First-principles data

orthorhombic DyFe6Sn6 in Cmcm, orthorhombic was studied in r2SCAN, where its nearest neighbours (Fe–Fe) equals 2.70 Å, its nearest neighbours (Fe–Sn) equals 2.70 Å and its nearest neighbours (Dy–Sn) equals 3.01 Å. monoclinic Ag2Zn3Al3 in C2/m, monoclinic was studied in r2SCAN, where its states at the Fermi level per eV per atom of its element (Ag 4d) equals 0.058, its states at the Fermi level per eV per atom of its element (Zn 3d) equals 0.008 and its states at the Fermi level per eV per atom of its element (Al 3p) equals 0.29. Li2TlPdBr6 in P-1 was studied in r2SCAN+rVV10, where its largest spin moment within a sphere equals 0.48 μB. Within HSE06, monoclinic Na3Cd2TcO6 in C2/m, monoclinic is found to have a theoretical band gap of 1.6 eV.